Computed values

IGZO (space group P2/m, monoclinic), Li_Zn-W_In associate, Ga and Zn ordered in rows, charge 0, spin 1, on the In site with 6 O at a mean 2.19 Å, about C1 symmetry, nucleus: Zn with 4 O at 1.96 to 2.03 Å, 3.55 Å from the atom with the most spin
functional: PBEsol on HSE06 geometries
remark: sensitive to the k-mesh; the isotropic part lacks core polarization
⁶⁷Zn Fermi contact parameter a: 4.81 MHz
axial hyperfine parameter b(⁶⁷Zn) (where A∥ = a + 2b): 0.20 MHz